DFT results

| Crystal | Symmetry | System | Theory | Remark | Result |
|---|---|---|---|---|---|
| monoclinic Hf2ZrGeO8 | Cm, no. 8 | - | PBEsol+U | doubtful | average electron effective mass 1.05 m_e |
| orthorhombic YSc5N6 | Pmmm, no. 47 | +0.8% biaxial strain in the (001) plane | GGA-PBEsol | - | strain energy E_s 1.974 meV atom⁻¹; mean in-plane stress (negative in compression) 3.545 GPa |
| monoclinic MgLa2ZrO6 | P21/c, no. 14 | -0.75% uniaxial strain along [100] | GGA-PBEsol | - | strain energy E_s 0.488 meV atom⁻¹; σ (uniaxial, tension positive) -1.454 GPa |
| YInGa2O6 | R3 | - | GGA-PBEsol | doubtful | hole effective mass (harmonic mean over directions) 3.123 m_e |